Computed values

amorphous phase of ZrSiO4, reaction Si-O + NH3 → Si-NH2 + H-O of one molecule with one Si-O bond, at one 1.64 Å bond picked as typical, with the attacked Si bonded to 4 O, and the leaving O to 1 Si and 2 Zr at angles of 113° and 132° to the bond
functional: transition-state theory on r²SCAN+rVV10
remark: not checked against measurements; a learned potential made the glass; other bonds change too; may be several orders of magnitude too high; the search is unsure in glasses with a metal; includes the molecule's move from another atom, where it may react more easily; rough, as the saddle's unstable mode wasn't resolved; no tunnelling or back reaction
log10 rate coefficient (s⁻¹, molecule already at the bond, 25 °C): -41.2

inward diffusion of C at the stepped Ru(10-15) surface, 1.0 C atoms/nm², from its most stable site on the surface to that up to 2.15 Å deep
functional: rev-vdW-DF2 + harmonic transition-state theory
remark: this method missed its lab check; a lower route may have been missed
decadic logarithm of the 200 °C rate coefficient in s⁻¹: 2.8
decadic logarithm of the 300 °C rate coefficient in s⁻¹: 4.6
decadic logarithm of the 400 °C rate coefficient in s⁻¹: 5.8

outward diffusion of N at the Mo(100) surface, the most weakly bound atom of an adsorbed layer of 5.0 N atoms/nm² (4 per cell), with the others left on the surface, from its most stable site up to 2.15 Å deep to that on the surface
functional: BEEF-vdW + harmonic transition-state theory on rescaled rev-vdW-DF2 geometries and vibrations
remark: not checked against measurements
decadic logarithm of the 200 °C rate coefficient in s⁻¹: 12.2
decadic logarithm of the 300 °C rate coefficient in s⁻¹: 12.4
decadic logarithm of the 400 °C rate coefficient in s⁻¹: 12.5

diffusion of subsurface F toward the Si/Ti-terminated Ti5Si3(0001) surface, the most weakly bound atom of an adsorbed layer of 10.4 F atoms/nm² (5 per cell), with the others left on the surface, from its most stable site up to 2.15 Å deep to that on the surface
functional: RPBE + harmonic transition-state theory on rescaled rev-vdW-DF2 geometries and vibrations
remark: not checked against measurements
decadic logarithm of the 200 °C rate coefficient in s⁻¹: -8.5
decadic logarithm of the 300 °C rate coefficient in s⁻¹: -4.8
decadic logarithm of the 400 °C rate coefficient in s⁻¹: -2.2

inward diffusion of H at the Si-terminated ZrSi2(021) surface, axes c < a < b, 1.6 H atoms/nm², from its most stable site on the surface to that up to 2.58 Å deep, no tunneling
functional: BEEF-vdW + harmonic transition-state theory on rescaled rev-vdW-DF2 geometries and vibrations
remark: not checked against measurements
decadic logarithm of the 200 °C rate coefficient in s⁻¹: 2.9
decadic logarithm of the 300 °C rate coefficient in s⁻¹: 4.7
decadic logarithm of the 400 °C rate coefficient in s⁻¹: 5.9

carbon ingress at the stepped (211) face of rhodium, 1.4 C atoms/nm², from its most stable site on the surface to that up to 2.15 Å deep
functional: RPBE + harmonic transition-state theory on rescaled rev-vdW-DF2 geometries and vibrations
remark: the same calculation in rev-vdW-DF2 missed its lab check
decadic logarithm of the 200 °C rate coefficient in s⁻¹: -2.3
decadic logarithm of the 300 °C rate coefficient in s⁻¹: 0.3
decadic logarithm of the 400 °C rate coefficient in s⁻¹: 2.2

F migration at Cu(100) (toward the bulk), 1.7 F atoms/nm², from its most stable site on the surface to that 2.15 to 4.3 Å deep
functional: RPBE + harmonic transition-state theory on rescaled rev-vdW-DF2 geometries and vibrations
remark: not checked against measurements; has an imaginary mode, so a lower structure may lie near; a lower route may have been missed; the saddle leads to a state with a displaced host atom
decadic logarithm of the 200 °C rate coefficient in s⁻¹: -20.5
decadic logarithm of the 300 °C rate coefficient in s⁻¹: -14.8
decadic logarithm of the 400 °C rate coefficient in s⁻¹: -10.7

borophosphosilicate glass (BPSG) with 3 B and 2 P atoms per 14 Si atoms (Si28B6P4O75 cell), reaction Si-O + CH3OH → Si-OCH3 + H-O of one molecule with one Si-O bond, at one 1.66 Å bond picked for a low transition state, with the attacked Si bonded to 4 O, and the leaving O to 1 P and 1 Si at an angle of 123° to the bond
functional: transition-state theory on r²SCAN+rVV10
remark: not checked against measurements; the glass is a bond-switching model; other bonds change too; may be several orders of magnitude too high; rough, as the saddle's unstable mode wasn't resolved; a higher saddle may lie on the way; no tunnelling or back reaction
log10 rate coefficient (s⁻¹, molecule already at the bond, 25 °C): 1.4

migration of the F atom from a deeper site toward the Sc-terminated (010) surface of ScSi, axes c < a < b, the most weakly bound atom of an adsorbed layer of 5.2 F atoms/nm² (3 per cell), with the others left on the surface, from its most stable site up to 2.15 Å deep to that on the surface
functional: RPBE + harmonic transition-state theory on rescaled rev-vdW-DF2 geometries and vibrations
remark: not checked against measurements; a lower route may have been missed; the saddle leads to a state with another adatom moved
decadic logarithm of the 200 °C rate coefficient in s⁻¹: 11.5
decadic logarithm of the 300 °C rate coefficient in s⁻¹: 11.7
decadic logarithm of the 400 °C rate coefficient in s⁻¹: 11.9

amorphous phase of LaAlO3, reaction Al-O + CH3OH → Al-OCH3 + H-O of one molecule with one Al-O bond, at one 1.81 Å bond picked as typical, with the attacked Al bonded to 4 O, and the leaving O to 2 Al and 2 La at angles of 94°, 97° and 158° to the bond
functional: transition-state theory on r²SCAN+rVV10
remark: not checked against measurements; a learned potential made the glass; other bonds change too; may be several orders of magnitude too high; the search is unsure in glasses with a metal; includes the molecule's move from another atom, where it may react more easily; rough, as the saddle's unstable mode wasn't resolved; the attacked bond doesn't fully break; no tunnelling or back reaction
log10 rate coefficient (s⁻¹, molecule already at the bond, 25 °C): -4.9

F migration at Ir(111) (toward the bulk), the most weakly bound atom of an adsorbed layer of 5.2 F atoms/nm² (3 per cell), with the others left on the surface, from its most stable site on the surface to that 2.15 to 4.3 Å deep
functional: rev-vdW-DF2 + harmonic transition-state theory
remark: not checked against measurements; metastable, as a structure with another adatom moved lies lower; rough, as the saddle is mainly a motion of other atoms; the saddle leads to a state with a displaced host atom; the saddle leads to a state with another adatom moved
decadic logarithm of the 200 °C rate coefficient in s⁻¹: -57.5
decadic logarithm of the 300 °C rate coefficient in s⁻¹: -45.3
decadic logarithm of the 400 °C rate coefficient in s⁻¹: -36.7

inward diffusion of O at the Mo/Si-terminated tetragonal MoSi2(110) surface, the most weakly bound atom of an adsorbed layer of 5.6 O atoms/nm² (3 per cell), with the others left on the surface, from its most stable site up to 2.15 Å deep to that 2.15 to 4.3 Å deep
functional: BEEF-vdW + harmonic transition-state theory on rescaled rev-vdW-DF2 geometries and vibrations
remark: not checked against measurements; metastable, as a structure with another adatom moved lies lower
decadic logarithm of the 200 °C rate coefficient in s⁻¹: -17.7
decadic logarithm of the 300 °C rate coefficient in s⁻¹: -12.3
decadic logarithm of the 400 °C rate coefficient in s⁻¹: -8.6

amorphous phase of InGaZnO4, reaction Ga-O + CH3OH → Ga-OCH3 + H-O of one molecule with one Ga-O bond, at one 1.84 Å bond picked for a low product, with the attacked Ga bonded to 4 O, and the leaving O to 2 Ga and 1 Zn at angles of 111° and 123° to the bond
functional: transition-state theory on r²SCAN+rVV10
remark: not checked against measurements; a learned potential made the glass; other bonds change too; the search is unsure in glasses with a metal; includes the molecule's move from another atom, where it may react more easily; rough, as the saddle's unstable mode wasn't resolved; no tunnelling or back reaction
log10 rate coefficient (s⁻¹, molecule already at the bond, 400 °C): 7.7
log10 rate coefficient (s⁻¹, molecule already at the bond, 900 °C): 10.0

amorphous phase of ZrO2, reaction Zr-O + H2S → Zr-SH + H-O of one molecule with one Zr-O bond, at one 1.96 Å bond picked for a low product, with the attacked Zr bonded to 6 O, and the leaving O to 2 Zr at an angle of 146° to the bond
functional: transition-state theory on r²SCAN+rVV10
remark: not checked against measurements; a learned potential made the glass; other bonds change too; may be several orders of magnitude too high; the search is unsure in glasses with a metal; no tunnelling or back reaction
log10 rate coefficient (s⁻¹, molecule already at the bond, 25 °C): 5.3
log10 of the number of reactions per bond per second at 25 °C when equilibrated with the gas at 1 bar: -19.1

inward diffusive transport of B at the mixed Co–Si termination of CoSi2(110), 1.2 B atoms/nm², from its most stable site up to 2.15 Å deep to that 2.15 to 4.3 Å deep
functional: BEEF-vdW + harmonic transition-state theory on rescaled rev-vdW-DF2 geometries and vibrations
remark: not checked against measurements; a host atom moved far off its site; a lower route may have been missed; the saddle leads to a state with a displaced host atom
decadic logarithm of the 200 °C rate coefficient in s⁻¹: -3.4
decadic logarithm of the 300 °C rate coefficient in s⁻¹: -0.6
decadic logarithm of the 400 °C rate coefficient in s⁻¹: 1.5

outward diffusion of C at the Si-terminated C49-TiSi2(021) surface, axes a < c < b, 1.2 C atoms/nm², from its most stable site up to 2.37 Å deep to that on the surface
functional: RPBE + harmonic transition-state theory on rescaled rev-vdW-DF2 geometries and vibrations
remark: not checked against measurements; the real surface would probably be partly covered by its own adatoms
decadic logarithm of the 200 °C rate coefficient in s⁻¹: 6.2
decadic logarithm of the 300 °C rate coefficient in s⁻¹: 7.4
decadic logarithm of the 400 °C rate coefficient in s⁻¹: 8.3